First-principles data

| formula | space group | system | method | remark | result |
|---|---|---|---|---|---|
| TaWMo₅ | I4mm | point defect Vac_Mo (q = 0) (site 4 of 5), 35-atom cell, from the pure elements | r2SCAN | - | formation energy 3.9 eV |
| Ti₅Ge | Cmmm | - | TM | doubtful: it includes the strain energy of another functional's geometry | formation energy -0.3 eV per atom |